Computed values

Formula, System, Functional, Remark, Result
"bare NiSi(010), in the setting Pnma, whose b is the shortest axis", "Cl atom (bonded to Si) of intact adsorbed SiHCl3, coverage 0.89 per nm²", r²SCAN on r²SCAN+rVV10 geometries, "the thin slab distorts; the surface is metastable, as it has a lower form; at best metastable, as a reacted form is lower", "ground-state partial charge on Cl from Bader analysis -0.72 e; final-state Bader charge of Cl, including the core-hole charge -0.05 e; Bader electrons gained by the adsorbate upon core-hole creation (overestimates the charge transfer) 0.71"
the aqueous oxidation of the Si-H bond of SiH(SiH3)2-H (a cluster model of silicon) by ClO⁻, "3 further explicit waters, etchant at 1 mol/L, multistep oxidation", B3LYP-D4/C-PCM, this method missed its lab check, free energy difference at 25 °C between the two points that fix the ωB97M-V barrier (upper minus lower) 82.6 kJ/mol
α-cristobalite SiO2(101) with 4.9 single silanols per nm², "reaction O-ZrCl3* + H2O + H2O → O-ZrCl2(OH)* + HCl + H2O (co-reactant's ligand exchange; following O-H* + ZrCl4 → O-ZrCl3* + HCl; the grafted Zr is bonded to one O and one OH of the surface), 1.63 nm² cell", ωB97M-V//r²SCAN+rVV10, r2SCAN+rVV10 missed its lab check on barriers, "activation energy from the adsorbed state 1.42 eV; relative energy of the transition state (zero = separated reactants) -0.38 eV; reverse activation energy from the adsorbed products 0.21 eV; overall barrier height, largest energy difference between any state and a later, higher one, counting desorption 2.02 eV"
amorphous InGaZnO4 of low density (5.53 g/cm³), "O atom (bonded to 1 Ga and 2 Zn; 3.75 Å from the defect) at interstitial H (charge +1; as a hydroxyl; nearest metals Zn at 2.4 Å, Ga at 2.6 Å, Ga at 2.6 Å, In at 3.1 Å and Zn at 3.2 Å)", LAK on r²SCAN geometries, such values missed their lab check; a learned potential made the glass, ¹⁷O quadrupole coupling C_Q (eQV_zz/h) -3.60 MHz